[r2SCAN] ordered Ba0.5Sr0.5Te [R3m]: hole effective mass (harmonic mean over directions) = 0.412 m_e
[PBEsol+D3(BJ)] ordered MgSe0.25Te0.75 [Amm2]: hole effective mass (harmonic mean over directions) = 0.438 m_e